Calculated properties

r2SCAN predicts that 4H-aluminium nitride has a strongest Raman line efficiency of 23 ×10⁻⁹ per cm per sr and a total Raman efficiency of 82 ×10⁻⁹ per cm per sr.
r2SCAN gives trigonal magnesium aluminium oxide (MgAl2O4) (P3m1) a strongest Raman line efficiency of 7.1 ×10⁻⁹ per cm per sr and a total Raman efficiency of 20 ×10⁻⁹ per cm per sr.